| compound | case | functional | remark | result |
|---|---|---|---|---|
| hydroxylated hexagonal La2O3(0001), with 10.0 OH per nm² | MoCl5 adsorbed, 1.20 nm² cell | transition-state theory on r²SCAN+rVV10 | not checked against measurements; includes a rearrangement of the surface; the slab has a lower form; the surface has many forms, and lower ones may exist | molecular desorption activation energy from the local Arrhenius slope at 250 °C 4.40 eV; log10 of the prefactor of molecular desorption in s⁻¹ at 250 °C 18.9; log10 of the first-order rate constant for molecular desorption in s⁻¹ at 150 °C -33.6; log10 of the first-order rate constant for molecular desorption in s⁻¹ at 250 °C -23.5; log10 of the first-order rate constant for molecular desorption in s⁻¹ at 350 °C -16.7; log10 of the first-order rate constant for molecular desorption in s⁻¹ at 450 °C -11.8 |
| bare Mo(110) surface | triisobutylaluminium adsorbed on a full inhibitor layer of aniline (bound by aniline → C6H6N* + ½ H2; 2.6 per nm²), surface cell area 1.54 nm² | transition-state theory on optB88-vdW//r²SCAN+rVV10 | not checked against measurements; with estimated vibrations | molecular desorption activation energy from the local Arrhenius slope at 250 °C 1.21 eV; log10 of the first-order rate constant for molecular desorption in s⁻¹ at 150 °C 5.0; log10 of the first-order rate constant for molecular desorption in s⁻¹ at 250 °C 7.8; log10 of the first-order rate constant for molecular desorption in s⁻¹ at 350 °C 9.7 |
| θ-TaN(0001) with every next-layer N site taken by NH | aniline adsorbed, surface cell area 0.89 nm² | transition-state theory on r²SCAN+rVV10 | not checked against measurements; a structure isn't fully relaxed | molecular desorption activation energy from the local Arrhenius slope at 250 °C 0.51 eV; log10 of the prefactor of molecular desorption in s⁻¹ at 250 °C 16.4; log10 of the first-order rate constant for molecular desorption in s⁻¹ at 150 °C 10.3; log10 of the first-order rate constant for molecular desorption in s⁻¹ at 250 °C 11.5; log10 of the first-order rate constant for molecular desorption in s⁻¹ at 350 °C 12.2; log10 of the first-order rate constant for molecular desorption in s⁻¹ at 450 °C 12.8 |
| amorphous WO3 surface bearing 4.1 OH groups per square nanometer, a model of the native oxide on W metal | H2O adsorbed on a full inhibitor layer of ethanol (bound by EtOH + OH* → C2H5O* + H2O; 3.4 per nm²), surface cell area 1.46 nm² | transition-state theory on rev-vdW-DF2//r²SCAN+rVV10 | r2SCAN+rVV10 missed its lab check on layers' densities and losses; one patch of a glass that a learned potential made | molecular desorption activation energy from the local Arrhenius slope at 250 °C 0.39 eV; log10 of the first-order rate constant for molecular desorption in s⁻¹ at 150 °C 11.8; log10 of the first-order rate constant for molecular desorption in s⁻¹ at 250 °C 12.7 |